| crystal | space group | method | remark | harmonic mean of the directional hole effective masses [m0] |
|---|---|---|---|---|
| ScCu2InO4 (scandium copper indium oxide) | #164 | LDA | doubtful | 1.308 |
| BaSrCu4O4 | I-4m2 | r2SCAN | doubtful | 1.569 |